Simulation summary

[BEEF-vdW] AuAgTi6 (space group #200), superlattice with 1/1 periodicity: E_f = -0.11 eV per atom